## (0001) surface of β-Si$_{3}$N$_{4}$ with NH$_{2}$ and NH coverages of 6.0 and 6.0 nm⁻², Br atom (bonded to Ti; accepting 2 H bonds from N; one of 4 alike) of intact adsorbed TiBr4, at a coverage of 0.67/nm²
r2SCAN+rVV10 results
bond length Br-Ti: 2.42 Å
shortest hydrogen-bond length from H to its acceptor (accepted from N): 2.56 Å
height above the adsorbate-free surface's top heavy atom: 2.1 Å

## Ta(HBr)(NH)Br$_{2}$* → Ta(NH)Br$_{2}$* + HBr* on the N-terminated ε-TaN(10$\bar{1}$1) surface
rev-vdW-DF2 results
remark: this method missed its lab check
activation barrier from the adsorbed reactant: 0.35 eV

## Si, vacancy–tellurium complex (V$_\text{Si}$–Te$_\text{Si}$), charge -1, spin 1/2, about Cs symmetry, nucleus: Si with 3 Si at 2.36 to 2.40 Å, with the most spin, mean of 2 alike
r2SCAN on HSE06 geometries results
remark: the isotropic part lacks core polarization
isotropic ²⁹Si hyperfine coupling a: -336 MHz
axial ²⁹Si hyperfine coupling b (A∥ = a + 2b): -22.6 MHz

## elementary step CCHCH$_{2}$CHCCH$_{2}$CH$_{2}$CHO* + O* → CCHCH$_{2}$CHCCH$_{2}$CH$_{2}$CO* + OH* on Ir(111)
optB88-vdW//rev-vdW-DF2 results
remark: not checked against measurements
reaction energy (each species adsorbed separately): -0.52 eV

## reaction GaH$_{3}$(CO)(g) + e⁻ → GaH$_{3}$⁻(g) + CO⁺(g) + e⁻
ωB97M-V//ωB97X-D3(BJ) results
remark: not checked against measurements
thermochemical threshold energy at 0 K: 14.24 eV

## Mn at the Σ7 (21-30)[0001] symmetric tilt grain boundary in hcp Ru, substituting for Ru 3.1 Å from the boundary plane, one solute atom per 0.61 nm²
DFT (r2SCAN) results
remark: this method missed its lab check
segregation energy from a substitutional site in bulk Ru (negative if bound): -0.17 eV

## Cu (space group Fm$\bar{3}$m), interstitial B paired with interstitial N, 108-atom host supercell, solutes separated by 1.44 Å, 2 host atoms adjacent to both, 6 copper atoms around B and 6 around N
RPBE on rescaled r2SCAN geometries results
remark: not checked against measurements; the lone B has another site of nearly the same energy
binding energy (positive if they attract): 0.377 eV

## H2S adsorbed on α-quartz SiO2(10-10) with 7.6 vicinal silanols per nm², molecular adsorption, coverage 0.76 nm⁻²
RPBE-D3//r2SCAN+rVV10 results
remark: the same calculation in r2SCAN+rVV10 missed its lab check
adsorption energy (negative if bound): -0.34 eV

## Y$_{2}$CoGa$_{8}$ (space group P4/mmm), structure optimized with r2SCAN
PBEsol + Boltzmann transport with a constant mean free path results
remark: not checked against measurements
transverse orbital magnetoresistance Δρ/ρ (averaged over three axes, with field times mean free path at 100 T nm): 2.7 %
transverse orbital magnetoresistance Δρ/ρ (averaged over three axes, with field times mean free path at 1000 T nm): 57 %
longitudinal orbital magnetoresistance Δρ/ρ (averaged over three axes, with field times mean free path at 100 T nm): 1.3 %
longitudinal orbital magnetoresistance Δρ/ρ (averaged over three axes, with field times mean free path at 1000 T nm): 19 %

## the reaction SiH3OC(CH3)(CHC(CH3)(O))* → SiH2OC(CH3)(CHC(CH3)(O))* + H* on Si-terminated NiSi2(111)
harmonic transition-state theory on optB88-vdW//rev-vdW-DF2 results
remark: the same calculation in rev-vdW-DF2 missed its lab check on barriers
log10 of the backward rate constant in s⁻¹ (300 °C, per site at unit coverages): 1.0
log10 of the reaction probability per collision from the gas (300 °C): 0.0

## antipolar orthorhombic (Pbca) ZrO$_{2}$ doped with 6.25 cat.% Ga, charge-compensated by oxygen vacancies on 1.56% of the O sites, unstressed, disorder represented by a single Zr$_{30}$Ga$_{2}$O$_{63}$ quasirandom cell
HSE06 on r2SCAN+rVV10 geometries results
remark: not checked against measurements
highest filled level relative to the polar Pca21 phase's (aligned at the anions): -0.02 eV
lowest empty level relative to the polar Pca21 phase's (aligned at the anions): 0.04 eV

## B4C (space group Cm), interstitial As
DFT (r2SCAN) results
remark: the guest may have taken a host atom's site
Bader charge of the As atom (defect charge +3): -0.19 e
Bader charge of the As atom (defect charge +2): -0.53 e
Bader charge of the As atom (defect charge +1): -0.66 e

## α-Al$_{2}$O$_{3}$ (space group R$\bar{3}$c), vacancy–nitrogen complex (V$_\text{O}$–N$_\text{O}$), q = +2, S = 1/2, approximately C1 symmetry
DD-PBE0 on HSE06 geometries results
net spin on all the Al atoms: 0.02 electrons
net spin on all the N atoms: 0.83 electrons
net spin on all the O atoms: 0.15 electrons

## bare Mo(110) surface, ordered monolayer of the alkyne C8H6 (R-C≡CH → RCC* + ½ H2, R = phenyl)
optB88-vdW on rev-vdW-DF2 geometries results
remark: not checked against measurements; a small difference, which magnifies errors
reaction energy per added molecule (on going from 3.58 to 4.09 per nm², negative if favourable): -3.4 eV
reaction energy per added molecule (on going from 4.09 to 4.77 per nm², negative if favourable): -3.3 eV

## anatase TiO$_{2}$ (space group I4$_{1}$/amd), copper replacing titanium (Cu$_\text{Ti}$), charge +1, spin 2, about Cs symmetry, nucleus: O with 1 Cu at 1.97 Å and 2 Ti at 2.09 to 2.28 Å, 1.97 Å from the atom with the most spin
PBEsol on HSE06 geometries results
remark: a lower, rearranged state exists
isotropic ¹⁷O hyperfine coupling a: -18.2 MHz
axial ¹⁷O hyperfine coupling b (A∥ = a + 2b): -23.3 MHz
quadrupole coupling eQVzz/h of ¹⁷O: -9.45 MHz
net spin on the atom (in its Voronoi cell): 0.869 electrons

## TiN(001)/amorphous HfO$_{2}$/TiN(001) with an excess of 5.2 O atoms nm⁻², O atom (bonded to 1 B at 1.38 Å and 2 Hf at 2.15 to 2.26 Å; bonded to the added B; 3.5 Å into the amorphous HfO2 from the electrode's outer plane) at interstitial B (2.4 Å into the amorphous HfO2 from the electrode's outer plane) in a stack
r2SCAN ΔSCF results
remark: atoms' shifts narrowly missed their lab check; one small model of the interface; the stack has a lower, rebuilt form; includes a wider rearrangement of the stack
core-level O 1s binding-energy shift (relative to the same atom without the defect): 1.40 eV